Simulation summary

r²SCAN predicts that the (010) surface of ScSbO4 (Cmmm) has a valence band maximum below the vacuum level of 7.72 eV.